DFT results

| crystal | space group | method | V/N [Å^3/atom] |
|---|---|---|---|
| LiAc2SbO6 | C2/m | r²SCAN | 13 |
| tetragonal Zn5NiSc | P4/mmm, No. 123 | r²SCAN | 15 |